r2SCAN+rVV10 run on K3S3Zr (C2/m) finished: CBM effective mass = 0.88 m₀
r2SCAN+rVV10 run on CsGeKTe3 (P-1) finished: cell volume per atom = 41 A^3/atom
r²SCAN run on AuCu2Hf (Pmmn) finished: interband contribution to ε_2 at 3 eV = 15, interband contribution to ε_2 at 5 eV = 11
r²SCAN run on La5Ni2Zn (I4/mcm) finished: La 5d projected DOS at the Fermi level (states/eV per La atom) = 1.01, La 4f projected DOS at the Fermi level (states/eV per La atom) = 0.11, Ni 3d projected DOS at the Fermi level (states/eV per Ni atom) = 0.31, Zn 3d projected DOS at the Fermi level (states/eV per Zn atom) = 0.011
r²SCAN run on Ce3Na4S8Sn (R-3m) finished: average QTAIM atomic volume of Na = 9.7 Å³, average QTAIM atomic volume of Ce = 19.7 Å³, average QTAIM atomic volume of Sn = 22.0 Å³, average QTAIM atomic volume of S = 33.7 Å³
r²SCAN run on Li2Na3O6U (C2/m) finished: total DOS at the Fermi energy calculated with SOC = 0.40 per eV per atom
r²SCAN run on Sc4ZnGa3 (R-3m) finished: interband ε_2 averaged over 800–2500 nm = 18
HSE06 run on HPaS5Sr2 (Cmc2_1) finished: calculated smallest valence-to-conduction band separation at the same k-point = 2.52 eV, calculated E_gap with SO coupling = 2.42 eV, calculated min. direct gap (incl. SOC) = 2.48 eV